N at the O position adjacent to a vacant In site in IGZO (space group P2/m) (Ga and Zn ordered in rows, charge +2, on the In site with 6 O at 2.15 to 2.21 Å and the O site with 1 Ga at 1.94 Å and 3 In at 2.21 to 2.23 Å, atom: O with 1 N at 1.27 Å and 2 In at 2.38 to 2.45 Å, 1.3 Å from the defect) was studied in HSE06 ΔSCF on r2SCAN geometries (remark: such values missed their lab check), where its O 1s core-level shift relative to the same site in the perfect crystal equals 3.88 eV and its O 1s XPS chemical shift vs. the mean of all oxygen sites in the defect-free crystal equals 3.64 eV. gaseous RuHCl2 (name: dichlorohydridoruthenium) was studied in ωB97M-V//ωB97X-D3(BJ), where its Ru 4d weight in the hole orbital created by vertical ionization equals 99 % and its rms radius of the orbital vacated by ionization without geometry relaxation equals 1.0 Å.